Calculated properties

MgMoPt₆ [P4/mmm]; PBEsol; near-Fermi-level density of states (DOS, window half-width ≈ 0.4 eV) 0.679 states/eV per atom
ordered Hf₁.₅Ti₀.₅N [Amm2], neutral Hf-site vacancy (site 1 of 2), 24-atom cell; r2SCAN; near-Fermi-level density of states (DOS, window half-width ≈ 0.4 eV) 0.494 states/eV per atom
HfTi₆Sn₄ (10-11) [R-3m], 14.3 Å film; r2SCAN; mean nearest-neighbor separation 2.774 Å; distance between the top and bottom atomic planes of the slab 12.81 Å; min. internuclear distance 2.704 Å
In2AuCoSb2 [R-3m], (11-20) surface, 8.9 Å film; r2SCAN+rVV10; near-Fermi-level density of states (DOS, window half-width ≈ 0.2 eV) 0.519 states/eV per atom
CuIn₃ (010) [P2₁/m], 11.8 Å film; HSEsol; work function Φ 4.08 eV
NbAsO₅ (niobium oxide arsenate) [P4/n], (100) face, 13.2 Å film; HSE12+SOC; E_vac − E_VBM 9.41 eV
Cu₁₁Ga₃ [Pm], neutral Ga-site vacancy (site 2 of 2), 28-atom cell; r2SCAN; near-Fermi-level density of states (DOS, window half-width ≈ 0.4 eV) 0.290 states/eV per atom
layered perovskite distrontium ruthenate [I4/mmm], Sc substitutional on Ru, 1 in 5; MACE-MPA-0 (machine-learned potential); energy of substitution -6.77 eV
RuIr₃ (11-20) [R-3m], 12.1 Å film; BLYP; work function Φ 4.21 eV
ordered GaAs₀.₂₅Sb₀.₇₅ [Cm], neutral Ga-site vacancy (site 3 of 6), 32-atom cell, from the pure elements; PET-OMAD-S (machine-learned potential); formation energy E_f 1.98 eV
Y₂GeCl₂ [P-3m1], two-dimensional structure, 2 layers; HSE06+D3; electron affinity (EA) 3.95 eV
VMn₃Te₈ [R-3m], two-dimensional structure, 1 layer; HISS (remark: doubtful: this k-mesh is coarse for a metal); work function Φ 5.33 eV
Ta₂Si (ditantalum silicide) [I4/mcm]; HSE06; near-Fermi-level density of states (DOS, window half-width ≈ 0.4 eV) 0.421 states/eV per atom
Sr₅CaZn₆ [Cmmm]; PBEsol; formation energy from the elements -0.15 eV per atom
ScZrSnC [P-3m1], neutral Sn vacancy, 32-atom cell, from the pure elements; r2SCAN; formation energy E_f 2.05 eV
La2AsTe [R-3m], (10-10) surface, 11.4 Å film; r2SCAN; mean nearest-neighbor separation 2.999 Å; distance between the top and bottom atomic planes of the slab 12.11 Å; min. internuclear distance 2.822 Å
In₂S₃ (indium sulfide) [Imm2], (110) face, 11.2 Å film; PBEsol; E_vac − E_VBM 6.42 eV
Ti3GaN [P4/mbm]; optPBE-vdW (remark: doubtful: it includes the strain energy of another functional's geometry); formation energy from the elements -1.04 eV per atom
Sr₃Ga₃Al₂ [P2₁/m]; BEEF-vdW; near-Fermi-level density of states (DOS, window half-width ≈ 0.4 eV) 0.384 states/eV per atom
AgSn₂TeSe₃ [R-3m], neutral Se-on-Ag antisite, 28-atom cell, from the pure elements; r2SCAN+SOC (remark: doubtful: it includes the strain energy of another functional's geometry); formation energy E_f 0.94 eV
Ba₂Bi₅As [Cm]; LDA; near-Fermi-level density of states (DOS, window half-width ≈ 0.4 eV) 0.302 states/eV per atom
Pd₂Si (palladium silicide) [Fm-3m], (311) face, 11.9 Å film; LDA (remark: doubtful: it includes the strain energy of another functional's geometry); surface energy σ 1.87 J m-2
HfNb2Sn [P21/m], (010) surface, 7.2 Å film; PBEsol; calculated E_g 0.00 eV
KSrBrI2 [Cmcm], neutral Sr-on-I antisite, 30-atom cell; PBEsol (remark: doubtful: the moment doesn't fit the electron count, so bands are partly filled on this k-mesh); calculated max. energy gap near E_F 2.411 eV; calculated HOMO-LUMO energy gap ΔE_HL 0.000 eV